Computed values

1. ZrBi (space group P4/nmm), (001) surface, 18.8 Å film: HSE06 hybrid DFT density of states within about 0.2 eV of the Fermi level 0.460 states/eV per atom
2. Ca2NiCu (space group R3m), (11-20) surface, 8.1 Å film: DFT-LDA work function 3.27 eV
3. SnPb$_4$Se$_2$Te$_3$ (space group Cm), (010) surface, film 4.4 angstroms in thickness: GGA-PBEsol ionization potential 4.68 eV
4. Ir3Rh (space group Pm-3m), (111) surface, 17.6 Å film: HSE03 work function 5.39 eV
5. Zn$_8$Cu$_4$Ag (space group C2/m), neutral hydrogen at an interstitial site, cell size N$_{atoms}$ = 26: GGA-PBEsol density of states within about 0.4 eV of the Fermi level 0.177 states/eV per atom
6. ZrTaCo4 (space group F-43m), neutral Co vacancy, 24-atom cell: r2SCAN meta-GGA density of states within about 0.4 eV of the Fermi level 1.063 states/eV per atom, spin polarisation near the Fermi level -10.49 %, net spin moment of the cell 17.09 μB, largest spin moment on one atom 1.519 μB
7. VTa$_2$O$_6$ (space group C2/m), (010) surface, film 5.6 angstroms in thickness: GGA-PBEsol ionization potential 2.81 eV
8. 2H-barium nickel trioxide (space group P6$_3$/mmc), substitutional titanium impurity at the nickel site, sublattice concentration 1/6: HSE06 hybrid DFT (remark: doubtful: it includes the strain energy of another functional's geometry) substitution energy -6.79 eV
9. CdCu$_2$GeTe$_4$ (space group C2): PET-MAD-S 1.6 (machine-learned potential) volume 28.8 Å³/atom
10. Pt$_3$Si (space group Pnma), substitutional gold impurity at the platinum site (10-fold site), 4.17% Au doping: r2SCAN meta-GGA lattice constant a 5.713 Å, lattice constant b 7.537 Å, lattice constant c 5.551 Å, mean distance from the doped site to its 2 nearest neighbours 2.494 Å, change in volume per atom 0.640 %
11. VTiHf$_2$O$_8$ (space group Pmmm): rev-vdW-DF2 density of states within about 0.4 eV of the Fermi level 0.230 states/eV per atom, spin polarisation near the Fermi level 95.46 %, largest spin moment on one atom 1.013 μB
12. MnCa$_2$I$_6$, 2D slab: GGA-PBEsol electron affinity 3.98 eV
13. zinc-blende GaAs (space group F-43m), Sb substituting for Ga, 12.5% Sb: DFT-LDA net spin moment of the cell 0.000 μB, largest spin moment on one atom 0.000 μB
14. Pt7Cu (space group Fm-3m), Mg substituting for Cu, 1 in 4: LDA+SOC (remark: doubtful) substitution energy -2.15 eV
15. RbNbCl6 (space group R-3): sX-LDA computed band gap 3.05 eV
16. Al$_3$Sc$_2$YN$_6$ (space group P$\bar{3}$m1), substitutional cadmium impurity at the scandium site, sublattice concentration 1/8: revPBE0 computed widest gap near the Fermi level 1.066 eV, computed gap between filled and empty levels 0.000 eV
17. gadolinium orthosilicate (space group P2$_1$/c), substitutional phosphorus impurity at the silicon site, sublattice concentration 1/4: r2SCAN meta-GGA net spin moment of the cell 55 μB, largest spin moment on one atom 6.865 μB
18. CoPTe (space group P2$_1$/c), (001) surface, film 11.5 angstroms in thickness: r2SCAN meta-GGA (remark: doubtful: it includes the strain energy of another functional's geometry) surface energy 0.77 J/m2
19. Zn$_3$NaKO$_4$ (space group Cm), neutral sodium antisite on the zinc site (site 2 of 3), pure-element reservoirs, 27-atom supercell: r2SCAN meta-GGA formation energy 1.39 eV
20. Nb$_3$Ti$_3$Ge$_4$ (space group C2), substitutional antimony impurity at the germanium site (site 2 of 3), sublattice concentration 1/12: GGA-PBEsol density of states within about 0.4 eV of the Fermi level 0.470 states/eV per atom
21. CaZnIn5 (space group P4/mmm), Pb substituting for In (12-fold site), 1 in 20: GGA-PBEsol substitution energy 0.02 eV
22. Fe2Al, (0001) film, about 10 Å thick ({111} on the underlying cubic axes), with Co for the outermost Fe: HSE06 hybrid DFT (remark: doubtful) work function 4.19 eV
23. D022 NbPd3 (space group I4/mmm), Li substituting for Pd (site 1 of 2), 16.7% Li: r2SCAN meta-GGA density of states within about 0.4 eV of the Fermi level 0.582 states/eV per atom
24. YLiI$_4$ (space group P2/m), 2D slab, 1 layer thick: DFT-LDA electron affinity 4.35 eV